DFT results

Compound & Space group & System & Functional & Remark & Energy per atom referenced to the Cm-ordered phase with 46% unlike pairs [meV/atom] \\
\hline
As$_2$In$_4$NP & No. 1 & 54% unlike-species pairs, Cm ordering & r2SCAN+D3(BJ)-ATM & doubtful: it includes the strain energy of another functional's geometry & -19.43 \\
triclinic ordered In0.5Ga0.25Al0.25P & No. 1 & Cm-type order, 54% pairs of dissimilar atoms & SevenNet-l3i5+D3(BJ) (machine-learned potential) & - & -13.40 \\